When the gas-phase oxidative addition Ir(hfac)(CO) + HCl → IrH(hfac)Cl(CO) (hfac: hexafluoroacetylacetonate) is calculated with collision theory for hard spheres 5 Å across (remark: not checked against measurements; no saddle was found, and the real rate may be far lower; may be far slower at low pressure), the log10 of the upper-bound bimolecular rate constant in cm³/(molecule·s) at 100 °C (high-pressure limit) is -9.4, the log10 of the upper-bound bimolecular rate constant in cm³/(molecule·s) at 200 °C (high-pressure limit) is -9.4, the log10 of the upper-bound bimolecular rate constant in cm³/(molecule·s) at 300 °C (high-pressure limit) is -9.3 and the log10 of the upper-bound bimolecular rate constant in cm³/(molecule·s) at 400 °C (high-pressure limit) is -9.3.
When the vapor-phase ligand metathesis of Hf(C₂H₅)₂F₂ with Zn(C₂H₅)₂ giving Hf(C₂H₅)₃F and Zn(C₂H₅)F is calculated with collision-limit rate theory on ωB97M-V//ωB97X-D3(BJ) (remark: not checked against measurements; no saddle was found, and the real rate may be far lower; one step's saddle wasn't found in DFT), the log10 of the upper-bound bimolecular rate constant in cm³/(molecule·s) at 100 °C (high-pressure limit) is -27.4, the log10 of the upper-bound bimolecular rate constant in cm³/(molecule·s) at 200 °C (high-pressure limit) is -23.7, the log10 of the upper-bound bimolecular rate constant in cm³/(molecule·s) at 300 °C (high-pressure limit) is -21.2 and the log10 of the upper-bound bimolecular rate constant in cm³/(molecule·s) at 400 °C (high-pressure limit) is -19.5.
We ran collision-limit rate theory on PW6B95-D3(BJ)//ωB97X-D3(BJ) on Ta(OH)₃F₂ + H₂O → Ta(OH)₄F + HF (gas-phase protonolysis) (remark: the same calculation in ωB97M-V missed its lab check on rates; no saddle was found, and the real rate may be far lower) and found that its log10 of the upper-bound bimolecular rate constant in cm³/(molecule·s) at 100 °C (high-pressure limit) is -15.5, its log10 of the upper-bound bimolecular rate constant in cm³/(molecule·s) at 200 °C (high-pressure limit) is -14.3, its log10 of the upper-bound bimolecular rate constant in cm³/(molecule·s) at 300 °C (high-pressure limit) is -13.5 and its log10 of the upper-bound bimolecular rate constant in cm³/(molecule·s) at 400 °C (high-pressure limit) is -12.9.
When the gas-phase ligand exchange Ir(EtCp)(cod) + AlCl3 → Ir(cod)Cl + Al(EtCp)Cl2 (cod: 1,5-cyclooctadiene) is calculated with collision-limit rate theory on ωB97M-V//ωB97X-D3(BJ) (remark: not checked against measurements; no saddle was found, and the real rate may be far lower; one step's saddle wasn't found in DFT), the log10 of the upper-bound bimolecular rate constant in cm³/(molecule·s) at 100 °C (high-pressure limit) is -30.6, the log10 of the upper-bound bimolecular rate constant in cm³/(molecule·s) at 200 °C (high-pressure limit) is -25.8, the log10 of the upper-bound bimolecular rate constant in cm³/(molecule·s) at 300 °C (high-pressure limit) is -22.6 and the log10 of the upper-bound bimolecular rate constant in cm³/(molecule·s) at 400 °C (high-pressure limit) is -20.4.
When the vapor-phase ligand metathesis of Hf(CH₃)₂F₂ with Al(CH₃)₃ giving Hf(CH₃)₃F and Al(CH₃)₂F is calculated with collision-limit rate theory on PBE0-D3(BJ)//ωB97X-D3(BJ) (remark: not checked against measurements; no saddle was found, and the real rate may be far lower), the log10 of the upper-bound bimolecular rate constant in cm³/(molecule·s) at 100 °C (high-pressure limit) is -13.5, the log10 of the upper-bound bimolecular rate constant in cm³/(molecule·s) at 200 °C (high-pressure limit) is -12.4, the log10 of the upper-bound bimolecular rate constant in cm³/(molecule·s) at 300 °C (high-pressure limit) is -11.7 and the log10 of the upper-bound bimolecular rate constant in cm³/(molecule·s) at 400 °C (high-pressure limit) is -11.2.
When the gas-phase ligand exchange Ni(CH2CHCH2)Cp + Ga(CH3)3 → Ni(CH3)Cp + Ga(CH2CHCH2)(CH3)2 is calculated with collision-limit rate theory on PW6B95-D3(BJ)//ωB97X-D3(BJ) (remark: not checked against measurements; no saddle was found, and the real rate may be far lower; part of the path wasn't followed, so the barrier may be higher; one step's saddle wasn't found in DFT; needs a change of spin, so may be far slower), the upper bound on log10(k_∞/cm³ molecule⁻¹ s⁻¹) on the singlet surface at 100 °C is -21.9, the upper bound on log10(k_∞/cm³ molecule⁻¹ s⁻¹) on the singlet surface at 200 °C is -18.7, the upper bound on log10(k_∞/cm³ molecule⁻¹ s⁻¹) on the singlet surface at 300 °C is -16.7 and the upper bound on log10(k_∞/cm³ molecule⁻¹ s⁻¹) on the singlet surface at 400 °C is -15.2.
When the vapor-phase ligand metathesis of Sc(C₂H₅)₂Br with Zn(C₂H₅)₂ giving Sc(C₂H₅)₃ and Zn(C₂H₅)Br is calculated with collision-limit rate theory on r2SCAN-D4//ωB97X-D3(BJ) (remark: not checked against measurements; no saddle was found, and the real rate may be far lower), the log10 of the upper-bound bimolecular rate constant in cm³/(molecule·s) at 100 °C (high-pressure limit) is -19.2, the log10 of the upper-bound bimolecular rate constant in cm³/(molecule·s) at 200 °C (high-pressure limit) is -17.1, the log10 of the upper-bound bimolecular rate constant in cm³/(molecule·s) at 300 °C (high-pressure limit) is -15.6 and the log10 of the upper-bound bimolecular rate constant in cm³/(molecule·s) at 400 °C (high-pressure limit) is -14.6.
When the insertion WO₂Cl₂(g) + SiHCl(g) → WO₂(SiHCl₂)Cl(g) is calculated with collision theory for hard spheres 5 Å across (remark: not checked against measurements; no saddle was found, and the real rate may be far lower; may be far slower at low pressure), the log10 of the upper-bound bimolecular rate constant in cm³/(molecule·s) at 100 °C (high-pressure limit) is -9.5, the log10 of the upper-bound bimolecular rate constant in cm³/(molecule·s) at 200 °C (high-pressure limit) is -9.5, the log10 of the upper-bound bimolecular rate constant in cm³/(molecule·s) at 300 °C (high-pressure limit) is -9.4 and the log10 of the upper-bound bimolecular rate constant in cm³/(molecule·s) at 400 °C (high-pressure limit) is -9.4.
When the vapor-phase ligand metathesis of Al(C₂H₅)F₂ with Zn(C₂H₅)₂ giving Al(C₂H₅)₂F and Zn(C₂H₅)F is calculated with collision-limit rate theory on PBE0-D3(BJ)//ωB97X-D3(BJ) (remark: not checked against measurements; no saddle was found, and the real rate may be far lower; one step's saddle wasn't found in DFT), the log10 of the upper-bound bimolecular rate constant in cm³/(molecule·s) at 100 °C (high-pressure limit) is -19.8, the log10 of the upper-bound bimolecular rate constant in cm³/(molecule·s) at 200 °C (high-pressure limit) is -17.6, the log10 of the upper-bound bimolecular rate constant in cm³/(molecule·s) at 300 °C (high-pressure limit) is -16.1 and the log10 of the upper-bound bimolecular rate constant in cm³/(molecule·s) at 400 °C (high-pressure limit) is -15.1.
When Sc(CH₃O)₂Br + CH₃OH → Sc(CH₃O)₃ + HBr (gas-phase protonolysis) is calculated with collision-limit rate theory on PBE0-D3(BJ)//ωB97X-D3(BJ) (remark: the same calculation in ωB97M-V missed its lab check on rates; no saddle was found, and the real rate may be far lower), the log10 of the upper-bound bimolecular rate constant in cm³/(molecule·s) at 100 °C (high-pressure limit) is -17.2, the log10 of the upper-bound bimolecular rate constant in cm³/(molecule·s) at 200 °C (high-pressure limit) is -15.6, the log10 of the upper-bound bimolecular rate constant in cm³/(molecule·s) at 300 °C (high-pressure limit) is -14.6 and the log10 of the upper-bound bimolecular rate constant in cm³/(molecule·s) at 400 °C (high-pressure limit) is -13.9.
When the vapor-phase ligand metathesis of ScCl₃ with In(CH₃)₃ giving Sc(CH₃)Cl₂ and In(CH₃)₂Cl is calculated with collision-limit rate theory on r2SCAN-D4//ωB97X-D3(BJ) (remark: not checked against measurements; no saddle was found, and the real rate may be far lower; the pair may be trapped as a complex), the log10 of the upper-bound bimolecular rate constant in cm³/(molecule·s) at 100 °C (high-pressure limit) is -16.3, the log10 of the upper-bound bimolecular rate constant in cm³/(molecule·s) at 200 °C (high-pressure limit) is -14.7, the log10 of the upper-bound bimolecular rate constant in cm³/(molecule·s) at 300 °C (high-pressure limit) is -13.6 and the log10 of the upper-bound bimolecular rate constant in cm³/(molecule·s) at 400 °C (high-pressure limit) is -12.8.
We ran collision-limit rate theory on PBE0-D3(BJ)//ωB97X-D3(BJ) on the gas-phase insertion ScCp2Cl + SiCl2 → Sc(SiCl3)Cp2 (remark: the same calculation in ωB97M-V missed its lab check on rates; no saddle was found, and the real rate may be far lower; may be far slower at low pressure; the bond is only partly broken in the product) and found that its log10 of the upper-bound bimolecular rate constant in cm³/(molecule·s) at 100 °C (high-pressure limit) is -9.6, its log10 of the upper-bound bimolecular rate constant in cm³/(molecule·s) at 200 °C (high-pressure limit) is -9.5, its log10 of the upper-bound bimolecular rate constant in cm³/(molecule·s) at 300 °C (high-pressure limit) is -9.5 and its log10 of the upper-bound bimolecular rate constant in cm³/(molecule·s) at 400 °C (high-pressure limit) is -9.4.
We ran collision-limit rate theory on PW6B95-D3(BJ)//ωB97X-D3(BJ) on the vapor-phase ligand metathesis of ScH₂Br with BH₃ giving ScH₃ and BH₂Br (remark: not checked against measurements; no saddle was found, and the real rate may be far lower; the pair may be trapped as a complex) and found that its log10 of the upper-bound bimolecular rate constant in cm³/(molecule·s) at 100 °C (high-pressure limit) is -29.4, its log10 of the upper-bound bimolecular rate constant in cm³/(molecule·s) at 200 °C (high-pressure limit) is -25.2, its log10 of the upper-bound bimolecular rate constant in cm³/(molecule·s) at 300 °C (high-pressure limit) is -22.4 and its log10 of the upper-bound bimolecular rate constant in cm³/(molecule·s) at 400 °C (high-pressure limit) is -20.4.
When the vapor-phase ligand metathesis of SnHCl₃ with AlH₃ giving SnH₂Cl₂ and AlH₂Cl is calculated with collision theory for hard spheres 5 Å across (remark: not checked against measurements; no saddle was found, and the real rate may be far lower), the log10 of the upper-bound bimolecular rate constant in cm³/(molecule·s) at 100 °C (high-pressure limit) is -9.4, the log10 of the upper-bound bimolecular rate constant in cm³/(molecule·s) at 200 °C (high-pressure limit) is -9.3, the log10 of the upper-bound bimolecular rate constant in cm³/(molecule·s) at 300 °C (high-pressure limit) is -9.3 and the log10 of the upper-bound bimolecular rate constant in cm³/(molecule·s) at 400 °C (high-pressure limit) is -9.2.
When the gas-phase abstraction ScCp2Cl + GeH3 → ScCp2 + GeH3Cl is calculated with collision-limit rate theory on ωB97M-V//ωB97X-D3(BJ) (remark: not checked against measurements; no saddle was found, and the real rate may be far lower), the log10 of the upper-bound bimolecular rate constant in cm³/(molecule·s) at 100 °C (high-pressure limit) is -19.5, the log10 of the upper-bound bimolecular rate constant in cm³/(molecule·s) at 200 °C (high-pressure limit) is -17.4, the log10 of the upper-bound bimolecular rate constant in cm³/(molecule·s) at 300 °C (high-pressure limit) is -16.0 and the log10 of the upper-bound bimolecular rate constant in cm³/(molecule·s) at 400 °C (high-pressure limit) is -15.1.
When the gas-phase ligand exchange NiCl2 + Zn(C2H5)2 → Ni(C2H5)Cl + Zn(C2H5)Cl is calculated with collision-limit rate theory on CCSD(T)//ωB97X-D3(BJ) (remark: not checked against measurements; no saddle was found, and the real rate may be far lower; a large T1 diagnostic; one step's saddle wasn't found in DFT; needs a change of spin, so may be far slower; the pair may be trapped as a complex), the upper bound on log10(k_∞/cm³ molecule⁻¹ s⁻¹) on the singlet surface at 100 °C is -9.6, the upper bound on log10(k_∞/cm³ molecule⁻¹ s⁻¹) on the singlet surface at 200 °C is -9.5, the upper bound on log10(k_∞/cm³ molecule⁻¹ s⁻¹) on the singlet surface at 300 °C is -9.5 and the upper bound on log10(k_∞/cm³ molecule⁻¹ s⁻¹) on the singlet surface at 400 °C is -9.4.